When a surface O atom (bonded to Si; accepting an H bond from N, accepting an H bond from O; level with the adsorbate-free surface's top heavy atom) beside reacted Nb(NtBu)(NEt2)3 (turned into C16H41N4Nb (with H2 from the slab, on O)) on SiO<sub>2</sub>(101) (α-cristobalite, single SiOH: 4.9 nm⁻²) (coverage = 0.61/nm2) is calculated with r2SCAN+rVV10 (remark: other products may be lower), the d_O-Si is 1.57 angstrom, the H···A distance as acceptor A in O–H···A is 1.65 angstrom and the H···A distance as acceptor A in N–H···A is 1.66 angstrom.